1. Al₀.₈Sc₀.₂O₀.₉₁N₀.₃₉/gallium nitride interface: r2SCAN with hybrid band edges (remark: a learned potential made the glass; this method failed a lab check: barrier for electrons) conduction band offset (CBO, Al₀.₈Sc₀.₂O₀.₉₁N₀.₃₉ relative to GaN) 1.613 eV